Simulation summary

Crystal, Space group, Theory, Remark, Formation energy referenced to the I4mm phases of SrPdSi₃ and SrPdGe₃ [meV/atom]
SrPdSi2Ge, C2, MS-PBEl, doubtful: it includes the strain energy of another functional's geometry, 15.28
monoclinic Sr₂Pd₂Si₃Ge₃, C2, DFT-LDA, doubtful: it includes the strain energy of another functional's geometry, 6.936